Computed values

crystal  method  result
W(110) on TiAl-ended Ti3AlC(111) (antiperovskite structure)  r2SCAN+rVV10  interfacial work of separation 5.67 J m⁻²; work of adhesion (capped at twice the metal surface energy) 5.67 J m⁻²; contact angle (CA) 63 deg; equilibrium interface separation d_eq 2.27 Å
orthorhombic magnesium dititanate (001) on a tetragonal zinc tin antimonide (110) substrate  r2SCAN+rVV10 with HSE06 band edges  VBM of the film relative to the substrate -3.66 eV; CBM of the film relative to the substrate 0.43 eV
hexagonal tantalum diboride (101̄2)/tetragonal InGaSb₂(001) [zincblende (100)] interface  r2SCAN+rVV10  minimum distance across the interface d_min 2.28 Å; interface dipole potential 0.06 eV
I-42d AgInTe2(110) on I-42d ZnSnSb2(110)  r2SCAN+rVV10  interfacial work of separation 1.01 J m⁻²; closest atomic contact across the interface 2.68 Å; interface dipole energy 0.08 eV